Calculated properties

Compound	Symmetry	System	Functional	Remark	Result
TiN (titanium(III) nitride)	Fm-3m	in tension along [100], other stresses relaxed	r²SCAN	past the first instability in r2SCAN	E_strain at tensile strain ε = 10% 115.0 meV per atom; E_strain at tensile strain ε = 12.5% 162.3 meV per atom; E_strain at tensile strain ε = 15% 210.8 meV per atom; E_strain at tensile strain ε = 17.5% 258.6 meV per atom
Cu (copper)	Fm-3m	in uniaxial strain normal to (111), lateral lattice held	r²SCAN	past the first instability in r2SCAN	E_strain at tensile strain ε = 15.8% 164.3 meV per atom; E_strain at tensile strain ε = 16.5% 176.7 meV per atom; E_strain at tensile strain ε = 18% 202.0 meV per atom; E_strain at tensile strain ε = 21% 253.8 meV per atom; E_strain at tensile strain ε = 24% 305.9 meV per atom; E_strain at tensile strain ε = 27% 357.4 meV per atom
RuAl	Pm-3m	in biaxial tension in (111), equal strains in the plane, free along its normal	r²SCAN	run without spin, though a magnetic state lies lower at the highest stress; past the first instability in r2SCAN	strain energy at 22% biaxial strain 1072.8 meV per atom; strain energy at 24% biaxial strain 1210.6 meV per atom
InP (indium monophosphide)	F-43m	in shear on (001) along [110], other stresses relaxed	r²SCAN	-	E_strain at shear strain γ = 1.4% 0.7 meV per atom; E_strain at shear strain γ = 3.5% 4.5 meV per atom; E_strain at shear strain γ = 7% 18.0 meV per atom; E_strain at shear strain γ = 10.5% 40.1 meV per atom; E_strain at shear strain γ = 14% 70.6 meV per atom; E_strain at shear strain γ = 17.5% 108.7 meV per atom
CoSi2 (cobalt disilicide)	Fm-3m	fluorite-type structure, in shear on (111) along [-1-12], other stresses relaxed	r²SCAN	past the peak, where the crystal may have given way; past the first instability in r2SCAN	E_strain at shear strain γ = 42.9% 381.3 meV per atom
Ta	Im-3m	in shear on (110) along [1-10], other stresses relaxed	r²SCAN	-	E_strain at shear strain γ = 11.2% 35.1 meV per atom; E_strain at shear strain γ = 11.8% 38.7 meV per atom; E_strain at shear strain γ = 14% 49.4 meV per atom
Ag (metallic silver)	Fm-3m	in shear on (110) along [1-10], other stresses relaxed	r²SCAN	-	E_strain at shear strain γ = 1.4% 0.2 meV per atom; E_strain at shear strain γ = 3.5% 0.9 meV per atom; E_strain at shear strain γ = 7% 3.7 meV per atom; E_strain at shear strain γ = 10.5% 8.0 meV per atom; E_strain at shear strain γ = 12.2% 10.5 meV per atom; E_strain at shear strain γ = 14% 13.2 meV per atom
C (carbon)	Fd-3m	in uniaxial strain normal to (110), lateral lattice held	r²SCAN	past the first instability in r2SCAN	E_strain at tensile strain ε = 21% 575.8 meV per atom; E_strain at tensile strain ε = 24% 700.4 meV per atom; E_strain at tensile strain ε = 27% 824.7 meV per atom; E_strain at tensile strain ε = 30% 945.7 meV per atom
Nb (columbium)	Im-3m	in shear on (110) along [1-11], other stresses relaxed	r²SCAN	the structure may change to another form before the highest stress	E_strain at shear strain γ = 2.4% 0.6 meV per atom; E_strain at shear strain γ = 3.5% 0.9 meV per atom; E_strain at shear strain γ = 5.2% 2.5 meV per atom; E_strain at shear strain γ = 7% 5.4 meV per atom; E_strain at shear strain γ = 10.5% 15.8 meV per atom; E_strain at shear strain γ = 14% 32.4 meV per atom
Si (elemental silicon)	Fd-3m	ordered alloy with Ge on 1 of 2 Si sites, neutral SiGe cell of symmetry F-43m, in tension along [111], other stresses relaxed	r²SCAN	-	E_strain at tensile strain ε = 15% 207.7 meV per atom; E_strain at tensile strain ε = 17.5% 265.3 meV per atom; E_strain at tensile strain ε = 20% 323.4 meV per atom; E_strain at tensile strain ε = 22.5% 379.3 meV per atom
NiAl (nickel monoaluminide)	Pm-3m	in tension along [211], other stresses relaxed	r²SCAN	-	E_strain at tensile strain ε = 15% 102.9 meV per atom; E_strain at tensile strain ε = 17.5% 129.2 meV per atom; E_strain at tensile strain ε = 18.1% 136.0 meV per atom; E_strain at tensile strain ε = 18.8% 142.8 meV per atom; E_strain at tensile strain ε = 20% 156.4 meV per atom; E_strain at tensile strain ε = 21.3% 170.0 meV per atom
LiNbO3 (lithium metaniobate)	R3c	LiNbO3-type structure, in biaxial tension in (0001), equal strains in the plane, free along its normal	r²SCAN	past the first instability in r2SCAN	strain energy at 6% biaxial strain 44.3 meV per atom; strain energy at 8% biaxial strain 74.1 meV per atom; strain energy at 8.5% biaxial strain 82.2 meV per atom; strain energy at 9% biaxial strain 90.4 meV per atom; strain energy at 10% biaxial strain 107.1 meV per atom; strain energy at 12% biaxial strain 140.8 meV per atom
Rh (elemental rhodium)	Fm-3m	in tension along [100], other stresses relaxed	r²SCAN	run without spin, though a magnetic state lies lower at the highest stress; past the first instability in r2SCAN	E_strain at tensile strain ε = 12.5% 178.6 meV per atom; E_strain at tensile strain ε = 15% 242.0 meV per atom; E_strain at tensile strain ε = 17.5% 307.6 meV per atom; E_strain at tensile strain ε = 20% 374.4 meV per atom; E_strain at tensile strain ε = 22.5% 442.1 meV per atom; E_strain at tensile strain ε = 25% 510.4 meV per atom
Ge (germanium)	Fd-3m	in biaxial tension in (111), equal strains in the plane, free along its normal	r²SCAN	-	strain energy at 12% biaxial strain 258.1 meV per atom; strain energy at 14% biaxial strain 331.6 meV per atom; strain energy at 16% biaxial strain 409.3 meV per atom; strain energy at 18% biaxial strain 489.9 meV per atom; strain energy at 20% biaxial strain 571.7 meV per atom; strain energy at 22% biaxial strain 653.6 meV per atom
SiO2 (silicon(IV) oxide)	P3121	α-quartz structure, in compression along [10-10], other stresses relaxed	r²SCAN	-	deformation energy (12% compressive strain) 54.1 meV per atom; deformation energy (14% compressive strain) 76.4 meV per atom; deformation energy (16% compressive strain) 103.7 meV per atom; deformation energy (18% compressive strain) 136.3 meV per atom; deformation energy (20% compressive strain) 174.6 meV per atom; deformation energy (22% compressive strain) 217.9 meV per atom
TaN	Fm-3m	in tension along [111], other stresses relaxed	r²SCAN	in r2SCAN the structure is unstable, or nearly so, even before it's strained	E_strain at tensile strain ε = 60% 2075.1 meV per atom
ZnO	P63mc	wurtzite structure, in tension along [10-10], other stresses relaxed	r²SCAN	-	E_strain at tensile strain ε = 1% 0.5 meV per atom; E_strain at tensile strain ε = 2.5% 2.9 meV per atom; E_strain at tensile strain ε = 5% 11.5 meV per atom; E_strain at tensile strain ε = 7.5% 25.8 meV per atom; E_strain at tensile strain ε = 10% 45.8 meV per atom; E_strain at tensile strain ε = 12.5% 71.0 meV per atom
AlN (aluminium nitride)	P63mc	ordered alloy with Sb on 1 of 8 N sites, wurtzite structure, neutral Al8N7Sb cell of symmetry P3m1, in tension along [0001], other stresses relaxed	r²SCAN	-	E_strain at tensile strain ε = 1% 1.2 meV per atom; E_strain at tensile strain ε = 2.5% 7.4 meV per atom; E_strain at tensile strain ε = 5% 28.6 meV per atom; E_strain at tensile strain ε = 7.5% 61.2 meV per atom; E_strain at tensile strain ε = 8.8% 80.6 meV per atom; E_strain at tensile strain ε = 9.4% 90.8 meV per atom
HfO2 (hafnium(IV) oxide)	P21/c	baddeleyite structure, axes a < b < c, β = 100°, in shear on (110) along [001], other stresses relaxed	r²SCAN	-	E_strain at shear strain γ = 13.6% 58.1 meV per atom
ZrB2 (zirconium boride)	P6/mmm	AlB2-type structure, in shear on (10-10) along [0001], other stresses relaxed	r²SCAN	-	E_strain at shear strain γ = 21% 328.2 meV per atom; E_strain at shear strain γ = 24.5% 431.1 meV per atom; E_strain at shear strain γ = 26.2% 485.5 meV per atom; E_strain at shear strain γ = 27.1% 513.0 meV per atom
Al2O3	R-3c	corundum-type structure, in compression along [0001], other stresses relaxed	r²SCAN	-	deformation energy (0.8% compressive strain) 0.8 meV per atom; deformation energy (2% compressive strain) 5.0 meV per atom; deformation energy (4% compressive strain) 20.1 meV per atom; deformation energy (6% compressive strain) 45.7 meV per atom; deformation energy (8% compressive strain) 82.2 meV per atom; deformation energy (10% compressive strain) 129.7 meV per atom
Pd (palladium)	Fm-3m	in shear on (111) along [1-10], other stresses relaxed	r²SCAN	a lower, probably false magnetic state was set aside	E_strain at shear strain γ = 1.4% 0.2 meV per atom; E_strain at shear strain γ = 3.5% 1.5 meV per atom; E_strain at shear strain γ = 7% 5.3 meV per atom; E_strain at shear strain γ = 7.9% 6.5 meV per atom; E_strain at shear strain γ = 8.8% 7.6 meV per atom; E_strain at shear strain γ = 10.5% 10.0 meV per atom
Mo (molybdenum)	Im-3m	in tension along [100], other stresses relaxed	r²SCAN	-	E_strain at tensile strain ε = 15% 300.9 meV per atom
W (wolfram)	Im-3m	in compression along [110], other stresses relaxed	r²SCAN	-	deformation energy (0.8% compressive strain) 1.3 meV per atom; deformation energy (2% compressive strain) 8.4 meV per atom; deformation energy (4% compressive strain) 34.1 meV per atom; deformation energy (6% compressive strain) 77.4 meV per atom; deformation energy (8% compressive strain) 138.6 meV per atom; deformation energy (10% compressive strain) 215.0 meV per atom
GaN (gallium mononitride)	P63mc	wurtzite structure, in shear on (11-22) along [-1-123], other stresses relaxed	r²SCAN	-	E_strain at shear strain γ = 21% 176.8 meV per atom; E_strain at shear strain γ = 24.5% 230.4 meV per atom; E_strain at shear strain γ = 28% 285.9 meV per atom; E_strain at shear strain γ = 29.8% 313.6 meV per atom; E_strain at shear strain γ = 31.5% 340.8 meV per atom
Pt (platinum)	Fm-3m	in shear on (111) along [1-10], other stresses relaxed	r²SCAN	a lower, probably false magnetic state was set aside	E_strain at shear strain γ = 1.4% 0.4 meV per atom; E_strain at shear strain γ = 2.4% 1.2 meV per atom; E_strain at shear strain γ = 3% 1.7 meV per atom; E_strain at shear strain γ = 3.5% 2.3 meV per atom; E_strain at shear strain γ = 4.4% 3.3 meV per atom; E_strain at shear strain γ = 5.2% 4.4 meV per atom
GaAs (gallium monoarsenide)	F-43m	ordered alloy with Si on 1 of 8 Ga sites, neutral Ga7SiAs8 cell of symmetry F-43m, in tension along [111], other stresses relaxed	r²SCAN	-	E_strain at tensile strain ε = 15% 134.3 meV per atom; E_strain at tensile strain ε = 17.5% 174.3 meV per atom; E_strain at tensile strain ε = 18.8% 194.5 meV per atom; E_strain at tensile strain ε = 20% 213.6 meV per atom
TiSi2 (titanium disilicide)	Fddd	C54 structure, axes b < a < c, in uniaxial strain normal to (100), lateral lattice held	r²SCAN	-	E_strain at tensile strain ε = 12% 142.2 meV per atom; E_strain at tensile strain ε = 15% 183.7 meV per atom
CaF2 (calcium difluoride)	Fm-3m	fluorite-type structure, in shear on (001) along [100], other stresses relaxed	r²SCAN	past the first instability in r2SCAN	E_strain at shear strain γ = 24.5% 88.0 meV per atom; E_strain at shear strain γ = 28% 114.4 meV per atom; E_strain at shear strain γ = 31.5% 143.5 meV per atom; E_strain at shear strain γ = 35% 175.0 meV per atom; E_strain at shear strain γ = 38.5% 208.0 meV per atom; E_strain at shear strain γ = 42% 241.5 meV per atom
CdTe (cadmium(II) telluride)	F-43m	in shear on (111) along [11-2], other stresses relaxed	r²SCAN	-	E_strain at shear strain γ = 42% 121.9 meV per atom; E_strain at shear strain γ = 45.5% 137.3 meV per atom; E_strain at shear strain γ = 49% 152.9 meV per atom; E_strain at shear strain γ = 51.3% 162.7 meV per atom; E_strain at shear strain γ = 52.5% 168.3 meV per atom; E_strain at shear strain γ = 54.2% 175.7 meV per atom
Ir (iridium)	Fm-3m	in shear on (001) along [110], other stresses relaxed	r²SCAN	past the first instability in r2SCAN	E_strain at shear strain γ = 10.5% 127.3 meV per atom; E_strain at shear strain γ = 14% 216.0 meV per atom; E_strain at shear strain γ = 17.5% 315.8 meV per atom; E_strain at shear strain γ = 21% 417.4 meV per atom
NbN	Fm-3m	in shear on (001) along [110], other stresses relaxed	r²SCAN	in r2SCAN the structure is unstable, or nearly so, even before it's strained	E_strain at shear strain γ = 38.5% 334.2 meV per atom; E_strain at shear strain γ = 42% 405.6 meV per atom; E_strain at shear strain γ = 43.7% 440.2 meV per atom; E_strain at shear strain γ = 45.5% 478.8 meV per atom